bare Cu(111) slab, surface Cu atom (bonded to H and 9 Cu; level with the adsorbate-free surface's top heavy atom; one of 3 alike) beside the adsorbed product of the step Me* → CH2* + H* (earlier: Me is adsorbed alone), coverage 1.14 per nm² by RPBE ΔSCF on r2SCAN+rVV10 geometries (remark: the product may have lower forms) => Cu 2p3/2 BE (vs. E$_{F}$, one-point calibration to experiment) 932.70 eV, Cu 2p3/2 binding energy shift relative to the substrate peak -0.11 eV